First-principles data

Q: What does rev-vdW-DF2 give for cyclo[CCCHCHCHCH] adsorbed on Si-terminated TiSi(210) (axes b < c < a) (remark: this method missed its lab check)?
A: The formation energy (against CH4(g) and H2(g)) is 6.70 eV.

Q: What does rev-vdW-DF2 give for the reaction Al(C2H5)3* → Al(C2H5)2* + C2H5* on Al/Ni-terminated NiAl(110) precovered with 3.0 (Cp) per nm² (1.64 nm² cell) (remark: this method missed its lab check on clean surfaces' barriers; it binds differently on the clean surface; the clean surface's cell may differ in width)?
A: The energy of the transition state less that on the clean surface, both relative to the gas is 1.49 eV.

Task: estimate the ωB97X-D3(BJ) result for gaseous CoCl3⁻ (quartet, anion of: cobalt trichloride).
Answer: zero-point energy 0.082 eV

Task: estimate the r²SCAN result for InP (F-43m) (in biaxial tension in (111), equal strains in the plane, free along its normal) (remark: not checked against measurements).
Answer: ideal biaxial strength (first peak of the true stress) 12.1 GPa, engineering biaxial strain at the peak stress 20 % and ratio of the ideal strength to the biaxial modulus 0.083

Q: What does harmonic transition-state theory on rev-vdW-DF2 give for the decomposition of adsorbed SiCl3N(C(CH3)(NCH3))(CH3) to adsorbed Me-amd and SiCl3 on Ni-terminated δ-phase Ni2Si(100) (lattice parameters b < a < c) (Me-amd: N,N'-dimethylacetamidinate) (remark: this method missed its lab check on barriers; DFT didn't follow the whole path; further bonds break past the saddle)?
A: The log10 of the backward rate constant in s⁻¹ (300 °C, per site at unit coverages) is -0.7 and the log10 of the reaction probability per collision from the gas (300 °C) is 0.0.

Task: estimate the RPBE + transition-state theory with r2SCAN vibrations result for Re2Al (I4/mmm, tetragonal) (off-stoichiometric, +0.2 at.% Re) (remark: the same calculation in r2SCAN missed its lab check on diffusion in compounds; a lower path may exist).
Answer: Arrhenius activation energy at 300 °C of the net-transport (not tracer) diffusivity of Al (along c) 5.86 eV, log10 of the net-transport (not tracer) diffusivity of Al in cm²/s at 100 °C (along c) -79.8, log10 of the net-transport (not tracer) diffusivity of Al in cm²/s at 300 °C (along c) -52.2 and log10 of the net-transport (not tracer) diffusivity of Al in cm²/s at 400 °C (along c) -44.6

Q: What does B2GP-PLYP-D3(BJ)//ωB97X-D3(BJ) give for the gas-phase dissociative electron attachment e⁻ + SnMe3(SiH3) → SnMe2(SiH3) + CH3⁻ (remark: not checked against measurements)?
A: The thermochemical threshold energy at 0 K is 2.88 eV.

Q: What does RPBE on rescaled r2SCAN geometries give for an isolated 0.64 nm thick (001) slab of TiSi2 (Fddd, orthorhombic) (a < b < c, 3 atomic layers thick, T = 300 K, transport along [100]) (remark: not checked against measurements)?
A: The ballistic conductance per width is 5.17 G₀/nm, the ballistic conductance per cross-sectional area is 0.621 ×10¹⁵ S/m², the ratio to the bulk's ballistic conductance per area is 0.939 and the ratio to the bulk's conductivity (at the same constant relaxation time) is 0.490.

Q: What does transition-state theory on optB88-vdW//r2SCAN+rVV10 give for the reaction MoCl5 → MoCl4* + Cl* at a full inhibitor layer of 1,3-dimethylimidazol-2-ylidene (bound by IMe → C5H7N2* + ½ H2; 3.4 per nm²) on bare W(110) (1.48 nm² cell, gas at 10 Pa) (remark: not checked against measurements; an unconfirmed saddle; the inhibitors move aside, over an unknown barrier; with estimated vibrations)?
A: The Arrhenius activation energy of the reaction from the adsorbed state (400 °C) is 0.14 eV, the log10 of the rate constant of the reaction from the adsorbed state in s⁻¹ (400 °C) is 12.1, the log10 of the reverse rate constant in s⁻¹ (400 °C) is 10.0 and the log10 of the forward rate per site in s⁻¹, ignoring the reverse reaction (400 °C) is 4.1.

Q: What does HSE06 + one-dimensional multiphonon theory give for Ca on Si's site in 4H-SiC (P63mc) (on the quasi-cubic site of Si, net spin 1 μB at charge -1 and 0 μB at charge -2) (remark: from an extrapolated curve; other routes probably dominate; depends on where the coupling is taken; such values missed their lab check badly, and real capture can be far faster)?
A: The direct multiphonon capture cross-section at 300 K (hole capture at charge -2) is 7.2e-19 cm², the direct multiphonon capture cross-section at 150 K (hole capture at charge -2) is 6.7e-19 cm², the direct multiphonon capture cross-section at 450 K (hole capture at charge -2) is 1.4e-18 cm², the direct multiphonon capture coefficient at 300 K (hole capture at charge -2) is 6.5e-12 cm³/s and the activation energy of the capture cross-section near 300 K (hole capture at charge -2) is 0.03 eV.

Q: What does optB88-vdW//rev-vdW-DF2 give for N2* on NiSi(010) (Ni/Si termination, cell with b < a < c) (remark: the same calculation in rev-vdW-DF2 missed its lab check on binding energies)?
A: The harmonic free energy of adsorption at 10 Pa (200 °C) is 0.74 eV, the harmonic free energy of adsorption at 10 Pa (300 °C) is 0.95 eV and the harmonic free energy of adsorption at 10 Pa (400 °C) is 1.16 eV.

Q: What does scalar-relativistic ωB97M-V give for an isolated Mn⁰–Lu⁰ atom pair (ΔE = E_pair − ΣE_atom, lowest electronic state identified) (remark: not checked against measurements)?
A: The interaction energy (2.2 Å apart) is 0.644 eV.

Task: estimate the GGA-PBEsol result for diffusion of interstitial Ru in α-Al2O3 (path: the lowest for long-range travel within one plane, charge +1) (remark: a rival form or path lies close; not checked against measurements).
Answer: migration volume (positive if pressure raises the barrier) 3.5 Å³

Task: estimate the r2SCAN+rVV10 result for the polar o-phase of Hf0.5Zr0.5O2 (space group Pca2_1) doped with W at 12.5% of cation sites and charge-balanced by vacancies on 6.25% of cation sites (mechanically free, single Zr14Hf12W4O64 SQS, monodomain, long axis as 1, polarization as 3, sign of P taken from the fluorite reference) (remark: the polar phase is strongly distorted).
Answer: clamped-ion elastic constant C33 426 GPa

Task: estimate the GGA-PBEsol result for YNiP (P63/mmc, hexagonal) (relaxed using the r2SCAN functional).
Answer: ballistic conductance per area (across the (0001) plane) 0.389 ×10¹⁵ S/m², ballistic conductance per area (across the (10-10) plane) 0.495 ×10¹⁵ S/m², ballistic conductance per area (across the (11-20) plane) 0.494 ×10¹⁵ S/m² and ballistic conductance per area (across the (10-11) plane) 0.491 ×10¹⁵ S/m²

Q: What does transition-state theory on r2SCAN+rVV10 give for the reaction triazole → C2H3N3* (with its ring open; triazole = 1,2,4-triazole) on clean Ru(0001) surface (surface cell area 1.01 nm², p = 10 Pa) (remark: this method missed its lab check on sticking probabilities; with estimated vibrations)?
A: The log10 of the prefactor of the reaction from the adsorbed state in s⁻¹ (250 °C) is 13.4 and the log10 of the rate constant of the reaction from the adsorbed state in s⁻¹ (250 °C) is 8.6.

Task: estimate the HSE06 result for Br on N's site in free-standing monolayer h-BN (remark: the conduction band edge is a weakly bound state; such values missed their lab check).
Answer: transition level below conduction band (+2/+1) 6.01 eV, transition level below conduction band (+1/0) 5.52 eV and transition level below conduction band (0/-1) 0.33 eV

Task: estimate the r²SCAN result for an O atom (bonded to 3 In and 1 Zn; 2.98 Å from the defect) at an O vacancy (charge 0; the missing O was bonded to 4 In; nearest metals In at 2.2 Å, In at 2.2 Å, In at 2.4 Å, In at 2.4 Å and In at 3.1 Å) in amorphous In-Ga-Zn oxide (In:Ga:Zn = 4:2:3) (remark: not checked against measurements; a learned potential made the glass; with the core hole its sign may differ).
Answer: initial-state O 1s binding-energy shift (relative to its element's mean in the defect-free film) 0.37 eV and initial-state O 1s binding-energy shift (relative to the same atom without the defect) 0.26 eV

Task: estimate the r²SCAN result for V_O defect in amorphous Ga-Zn oxide, Ga/Zn = 1/2 (S1 (156-atom structural model)) (remark: a learned potential made the glass; not checked against measurements).
Answer: long-range migration barrier from the deepest site (charge +2) 1.42 eV

Task: estimate the r²SCAN result for an O atom (bonded to 3 In and 1 Ga; 3.47 Å from the defect) at an O vacancy holding two H (charge 0; as two H on metals; the missing O was bonded to 1 In, 1 Ga and 1 Zn; nearest metals Ga at 1.9 Å, Zn at 2.3 Å, In at 2.5 Å, Ga at 2.8 Å and Ga at 3.1 Å) in amorphous form of InGaZnO4 (remark: not checked against measurements; a learned potential made the glass; includes a lasting rearrangement of the glass; with the core hole its sign may differ).
Answer: initial-state O 1s binding-energy shift (relative to its element's mean in the defect-free film) 0.09 eV and initial-state O 1s binding-energy shift (relative to the same atom without the defect) -0.10 eV

Q: What does ωB97M-V without VV10//ωB97X-D3(BJ) give for gaseous MoO3 (name: molybdenum trioxide)?
A: The dipole moment is 4.63 D.

Q: What does unimolecular rate theory on ωB97M(2)//PBE0-D3(BJ) give for gaseous NHCHCHNH (at 10 Pa with 100 Pa N2 as the bath gas) (remark: the same calculation in ωB97M-V missed its lab check on main-group rates; faster routes may be missing)?
A: The log10 of an upper bound on the total one-step unimolecular decomposition rate in s⁻¹ (100 °C) is -36.6, the log10 of an upper bound on the total one-step unimolecular decomposition rate in s⁻¹ (200 °C) is -25.2, the log10 of an upper bound on the total one-step unimolecular decomposition rate in s⁻¹ (300 °C) is -17.8 and the log10 of an upper bound on the total one-step unimolecular decomposition rate in s⁻¹ (400 °C) is -12.6.

Q: What does r2SCAN+rVV10 give for the antipolar Pbca phase of HfO2 with 6.25% of the cations replaced by Ce, layer by layer, in adjacent cation planes normal to the b axis of the ferroelectric phase (relaxed lattice, Hf30Ce2O64 simulation cell)?
A: The effective coordination number of Ce is 6.8, the mean bond length of Ce is 2.264 Å, the effective coordination number of Hf is 6.9, the mean bond length of Hf is 2.137 Å, the effective coordination number of O is 3.4 and the mean bond length of O is 2.140 Å.

Task: estimate the GGA-PBEsol result for anatase TiO2 co-doped with 1 N and 1 F on O sites per 8 formula units (lowest arrangement found, stress-free, space group Cmm2, the ideal anatase cell's axes a ≤ b) (remark: the same calculation in r2SCAN+rVV10 missed its lab check).
Answer: soft-mode frequency along a 249 cm-1, soft-mode frequency along b 132 cm-1, soft-mode frequency along c 280 cm-1, soft-mode share of the ionic permittivity along a 0.55, soft-mode share of the ionic permittivity along b 0.17 and soft-mode share of the ionic permittivity along c 0.12

Task: estimate the harmonic transition-state theory on rev-vdW-DF2 result for the reaction Rh(CH3C(O)CHC(CH2)O)(acac)2* → Rh(acac)2* + CH3C(O)CHC(CH2)O* on Rh(111) (acac: acetylacetonate) (remark: this method missed its lab check on barriers).
Answer: log10 of the forward rate constant in s⁻¹ (200 °C) 4.5, log10 of the forward rate constant in s⁻¹ (300 °C) 6.2, log10 of the forward rate constant in s⁻¹ (400 °C) 7.5 and log10 of the backward rate constant in s⁻¹ (300 °C, per site at unit coverages) 1.9

Q: What does RPBE//rev-vdW-DF2 give for the reaction vtms* → Si(CH3)3* + CH2CH* on Cu(111) (vtms: vinyltrimethylsilane, SiC5H12) (remark: not checked against measurements)?
A: The reaction energy (each species adsorbed separately) is 0.67 eV.

Task: estimate the LAK + Boltzmann transport with a constant mean free path result for YPd3S4 (Pm-3n, cubic) (relaxed using the r2SCAN functional) (remark: the same calculation in r2SCAN missed its lab check; the mean Hall coefficient's sign depends on the scattering that is assumed).
Answer: ordinary weak-field Hall coefficient at 295 K (negative if electron-like) 1.23 ×10⁻¹⁰ m³/C

Task: estimate the r²SCAN result for an O atom (bonded to 3 In at 2.11 to 2.19 Å) in amorphous form of In2O3 (quenched sample no. 2, free of defects) (remark: such values missed their lab check; a learned potential made the glass).
Answer: quadrupole coupling C_Q of ¹⁷O 4.17 MHz and field-gradient asymmetry η 0.22

Q: What does rev-vdW-DF2 + harmonic transition-state theory give for migration of the C atom deeper into CoSi2 at its Si-terminated (111) surface (C areal density 2.0 nm⁻², initial state: most stable surface site, final state: most stable subsurface site no deeper than 2.58 Å) (remark: not checked against measurements; the thin clean slab is slightly more stable with its upper planes slid)?
A: The log10 of the rate constant in s⁻¹ (200 °C) is 12.6, the log10 of the rate constant in s⁻¹ (300 °C) is 12.7 and the log10 of the rate constant in s⁻¹ (400 °C) is 12.7.

Task: estimate the HSE06-D3(BJ)//r2SCAN+rVV10 with a CCSD(T) cluster correction result for the reaction SiHCl* → Si* + HCl(g) (elimination from an adsorbed fragment; the group's Cl leaves with one of its own H atoms) bridging neighbouring atoms of two dimers in one row (Ge and Ge) on otherwise H-covered Si(001)-2×1, with its top layer of Ge (2.36 nm² cell) (remark: not checked against measurements).
Answer: reaction energy (to the separated products) 2.01 eV, reaction energy (to the adsorbed products, before desorption) 1.86 eV and desorption energy of the gaseous product 0.15 eV

Task: estimate the PBE0-D3(BJ) on r2SCAN+rVV10 geometries result for one CO2 molecule in low-density SiO2 glass (min.-energy site, 1 cell, d(center–nearest atom) = 2.85 Å in pristine glass, min. contact d(C···O) = 2.86 Å) (remark: not checked against measurements; the glass is a bond-switching model).
Answer: solution energy (from the free gas, negative if bound) -0.42 eV

Q: What does r²SCAN give for K segregated at the Σ7 (321)[-111] symmetric tilt grain boundary in fcc Au (1 solute atom per 0.95 nm²) (remark: not checked against measurements)?
A: The free-surface segregation energy from a substitutional site in bulk Au (negative if bound) (solute at its most stable site on either fracture surface) is -2.82 eV.